Calculated properties

| Crystal | Symmetry | Case | Theory | Remark | ω_max(Γ) [1/cm] |
|---|---|---|---|---|---|
| CaO8TeZr2 | Cmmm, no. 65 | -3% biaxial strain in the (001) plane | HSE06 hybrid DFT | without LO-TO splitting | 869 |